Simulation summary

compound  symmetry  case  theory  remark  surface formation energy [J m-2]
Li$_{2}$MnO$_{2}$  I-42d  (102) surface  DFT-r2SCAN  perhaps lowered by a distortion  0.53